First-principles data

NiRh<sub>5</sub>Al<sub>4</sub> in P4/mmm
functional: r2SCAN
volume scaling exponent of the magnetic moment: 0.67
bulk modulus B: 216 GPa

TaCrB<sub>3</sub> in Cmcm
functional: r2SCAN
volume scaling exponent of the magnetic moment: 4.02
bulk modulus B: 260 GPa